Simulation summary

When a surface Mg atom (bonded to 4 O, and to O of the adsorbate; level with the adsorbate-free surface's top heavy atom; one of 3 alike) beside intact adsorbed Mo(CO)6 on bare MgO(100) (coverage 0.71 per nm²) is calculated with HSE06 ΔSCF on r2SCAN+rVV10 geometries (remark: its lab check passed, but had no case like this; a bond of the surface opens), the Mg 2p3/2 binding energy shift relative to the substrate peak is 0.99 eV.